{"formula": "180° domain wall on (110) in ferroelectric orthorhombic Pca2_1 Hf0.5Zr0.5O2 with Zr substituted for Hf at the wall", "case": "with the tetragonal pattern reversed and the polar layers in register, cations ordered in planes that alternate along c, charge 0, defect at (0, 0, 0) of the non-polar parent's cell, one defect per 74 Å² of wall, wall moving with oxygen crossing the cation plane", "xc": "PBEsol on r²SCAN+rVV10 geometries", "remark": "not checked against measurements; depends on the cell's width", "Ea for the wall step through the defect, easier direction [eV]": 0.217, "energy barrier for the domain wall to step through the defect in the harder direction [eV]": 0.217, "highest overall energy barrier for domain-wall motion past the defect in the easier direction [eV]": 0.257, "largest overall uphill energy for the domain wall to get past the defect, harder of the two directions [eV]": 0.258, "pristine-wall migration barrier for the same area of wall [eV]": 0.256}